rhombohedral In2CTe (R3m) was studied in DFT (PBEsol), where its calculated gap between filled and empty levels equals 0.000 eV. Within r²SCAN+rVV10, monoclinic Si3Ge3N8 (C2) (remark: doubtful: it includes the strain energy of another functional's geometry) is found to have an energy of mixing from Ge3N4 and Si3N4 in the I-43d structure of 2.262 meV/atom. Within DFT (PBE), the (010) surface of orthorhombic niobium(V) oxide (Nb2O5) (Pmmn) (13.0 Å thick) is found to have an ionization energy of 5.83 eV. In the lab, Nb2O5 (phase not stated) shows an ionisation energy of 7.79 eV. Within RPBE, the (100) surface of In2AlAs2Sb (Imm2) (8.7 Å film) is found to have an ionization energy of 4.78 eV. The (111) surface of bcc indium (5.5 Å thick) was studied in DFT-LDA, where its work function equals 4.36 eV. As measured, In (tetragonal, I4/mmm) has a work function of 4.12 eV. The (110) surface of zinc-blende SiGe (F-43m) (film thickness: 9.8 Å, termination: H) was studied in HSE06@PBE, where its calculated smallest direct gap equals 1.745 eV. Within DFT (PBEsol), the (010) surface of orthorhombic TaNbAsP (Imm2) (8.5 Å thick) is found to have a density of states within about 0.2 eV of the Fermi level of 0.712 states/eV per atom. An atomically thin sheet of monoclinic aluminum monoselenide (AlSe) (C2/m) (5-layer slab) was studied in HSE06@PBE, where its electron affinity equals 3.28 eV.